Simulation summary

- Pt2FeAl in P4/mmm: r²SCAN mean Bader charge on platinum atoms -1.48 e, mean Bader charge on iron atoms 0.75 e, mean Bader charge on aluminum atoms 2.21 e
- Sr2RhPuO6 in P2_1/c: r2SCAN+U mean Bader charge on strontium atoms 1.62 e, mean Bader charge on rhodium atoms 1.43 e, mean Bader charge on plutonium atoms 2.47 e, mean Bader charge on oxygen atoms -1.19 e
- Heusler ThAu2In: r²SCAN mean Bader charge on thorium atoms 1.95 e, mean Bader charge on gold atoms -1.11 e, mean Bader charge on indium atoms 0.27 e
- Hf6AuSn2 in P-62m: r²SCAN mean Bader charge on hafnium atoms 1.00 e, mean Bader charge on gold atoms -2.47 e, mean Bader charge on tin atoms -1.77 e